Calculated properties

compound  symmetry  case  theory  remark  top optical phonon [cm-1]
tetragonal BaYSb  P4/nmm  -  DFT-PBEsol  without LO-TO splitting  165
chalcopyrite AuInTe2  -  -  DFT-PBEsol  without LO-TO splitting  165
tetragonal In3GaAs4  P-4m2  (110)-plane biaxial strain: +1.5%, cell clamped out of plane  BEEF-vdW  without LO-TO splitting  224
tetragonal MgCu2GeO4  I-4  -  DFT-r2SCAN  without LO-TO splitting  714